According to MACE-MPA-0 (machine-learned potential), BaLaPd2Ga2 in P-3m1 has a bulk modulus of 54 GPa. According to SevenNet-0 (machine-learned potential), CrKSeTe in No. 160 has a bulk modulus of 38 GPa. According to PET-OMAD-S (machine-learned potential), ZnPt<sub>2</sub>ScLa in No. 119 has a bulk modulus of 104 GPa. At the PBEsol level, VTaSi in No. 189 shows a bulk modulus of 213 GPa.